Simulation summary

Task: estimate the derived from first-order quasi-harmonic phonons in HSE06 (with r²SCAN's k-mesh correction) result for La2InTe [Cmcm].
Answer: adiabatic-to-isothermal elastic relaxation strength at 300 K with the HSE06 hybrid functional 16.07 parts per thousand

Q: What does the bands' velocities (r²SCAN, with PBEsol's spin-orbit correction) give for hexagonal Zr$_{5}$Pb$_{3}$ [No. 193]?
A: The ω$_{p}$ (r2SCAN + SOC correction, if any) is 2.39 eV.

Q: What does r²SCAN give for HfCoAl2 [Cmcm]?
A: The elastic shear modulus is 83 GPa and the modulus of elasticity is 210 GPa.

Task: estimate the r²SCAN+rVV10 result for the (011) surface of NbMo5 [Cmmm].
Answer: E$_{surf}$ 3.54 J/m^2

Task: estimate the Meep, on r²SCAN result for orthorhombic RuIr$_{3}$O$_{8}$ [No. 71].
Answer: extinction ratio of the wire-grid polariser at a wavelength of 365 nm 13.7 dB and 365 nm transmittance as a wire-grid polarizer 74 %

Task: estimate the r²SCAN result for the (211) facet of tetragonal Cr$_{2}$B [No. 140] (non-spin-polarized).
Answer: WF 4.91 eV
In experiments on Cr2B (phase not stated), the work function is 2.46 eV (thermionic emission).

Task: estimate the r²SCAN result for the (201) facet of cubic RuSn [No. 198].
Answer: E$_{surf}$ 1.59 J/m^2

Task: estimate the r²SCAN+rVV10 result for trigonal Sr$_{5}$Nb$_{4}$O$_{15}$ [No. 165].
Answer: volumetric mass density 5.51 g cm⁻³, formation energy ΔE$_{cp}$ relative to the most competing phases -28 meV/atom and cohesive energy E$_{c}$ 6.59 eV per atom
Measurements on Sr5Nb4O15 (phase not stated) find a density of 5.49 g/cm³ (from XRD lattice parameters).

Q: What does r²SCAN give for rhombohedral Sc(OH)$_{3}$ [No. 148]?
A: The calculated electronic band gap is 5.70 eV.

Q: What does r²SCAN+rVV10 give for tetragonal BiTaO$_{4}$ [No. 141]?
A: The magnetization M is 0.00 μ_B/atom.

Task: estimate the r²SCAN, for the best-conducting or the mean polarisation result for orthorhombic YAlC [No. 63] (remark: above a zero of ε1 at 1.11 eV that is too damped to count).
Answer: lowest plasmon energy (best-conducting or mean polarization) 16.75 eV

Task: estimate the r²SCANh result for α-Fe$_{2}$SiO$_{4}$.
Answer: calculated minimum direct band gap 2.06 eV, volumetric mass density 4.46 g cm⁻³ and formation energy ΔE$_{cp}$ relative to the most competing phases 21 meV/atom
As measured, Fe2SiO4 (Pnma) has a density of 4.3 g/cm³ (293 K).

Q: What does r²SCAN give for the (110) surface of chalcopyrite AgGaSe2 [I-42d]?
A: The ionisation energy is 5.93 eV.

Task: estimate the r²SCAN result for the (001) facet of orthorhombic Ca$_{3}$ZnO [No. 74].
Answer: E$_{surf}$ 0.72 J/m^2

Task: estimate the r²SCAN result for tetragonal PtAu [No. 123].
Answer: volumetric mass density 19.93 g cm⁻³, formation energy ΔE$_{cp}$ relative to the most competing phases 77 meV/atom, cohesive energy E$_{c}$ 4.47 eV per atom and DOS(E$_{F}$) 0.68 per eV per atom

Task: estimate the r²SCAN+U result for Sr2Mo3O8 [P63mc].
Answer: bulk elastic modulus 139 GPa